tetragonal NbNi2Al3(110) surface (space group P4/mmm, No. 123), 8.1 Å slab; r2SCAN; WF 4.55 eV
Zr4NS, slab model of the (110) surface, approximately 8 Å in thickness, {100}-oriented in the parent tetragonal frame, oxygen in place of the outermost sulfur; PBEsol; WF 3.26 eV
hexagonal Sc3IrGa5(10-10) surface (space group P-62m, No. 189), 22.8 Å slab; PBEsol; WF 3.73 eV
Ti3RuZn2, slab model of the (101) surface, ~9 Å slab cut parallel to {310} of the cubic parent structure, with Nb occupying the outermost Ti sites; HSE06 (remark: doubtful); WF 3.86 eV
LaAg3In2 (space group P63/mmc), (10-10) surface, 12.4 Å film; PBEsol; WF 4.30 eV
Pt4CuAl3 (space group Fmmm), (100) surface, 4.0 Å film; HSE06; WF 4.80 eV
tetragonal niobium tetratelluride(100) surface (space group P4/mcc, No. 124), 19.5 Å slab; AM05; WF 4.69 eV
monoclinic PtNiSb4(110) surface (space group P2/m, No. 10), 12.6 Å slab; PBEsol; WF 4.67 eV
hexagonal Zr3O(11-20) surface (space group P6_322, No. 182), 8.4 Å slab; HSE06; WF 3.32 eV
monoclinic NbW2Mo8(001) surface (space group C2/m, No. 12), 11.9 Å slab; vdW-DF2; WF 4.34 eV
hcp Ca (space group P63/mmc), (0001) surface, 12.8 Å film; OFR2; WF 3.12 eV [lab value: Ca (Fm-3m): work function = 2.8 eV (polycrystal)]
rhombohedral PtAg3(11-20) surface (space group R-3m, No. 166), 8.4 Å slab; mBEEF; WF 4.31 eV
HfTiSSe3, vanadium-for-Ti substitution in a sheet, 1-in-6 replacement; HSE12 (remark: doubtful: this k-mesh is coarse for a metal); WF 6.45 eV
fcc elemental silver(311) surface, 7.3 Å slab; LDA; WF 4.67 eV [lab value: Ag (fcc, Fm-3m): work function = 4.3 eV]
Sc3TiIr4 (space group P4/mmm), (110) surface, 10.9 Å film; HISS; WF 4.23 eV
hexagonal dinickel silicide(10-10) surface (space group P-62m, No. 189), 5.5 Å slab; HSE03 (remark: doubtful); WF 4.89 eV [lab value: Ni2Si (Pnma): work function = 4.79 eV (polycrystal)]